Simulation summary

In2B2N3Sb (Imm2, No. 44) by r2SCAN → volumetric mass density 4.627 g/cm³, avg. NN distance rNN 1.665 Å, unit cell dimension a 3.660 Å, length of lattice vector b 9.058 Å, lattice constant c 8.985 Å, mean distance between the antimony site and the 2 closest atoms 2.323 Å